HISS gives a Ge dangling bond (backed by two Ge and one O) with added SH near the interface of Al2O3 on Ge(001) (0.8 Å into the Ge from interface 1, the upper (001) face of Ge against Al2O3) (remark: one site in one model; shallow levels aren't counted; a lower structure may be missing) a stable charge across the gap of Ge of 0.00 e.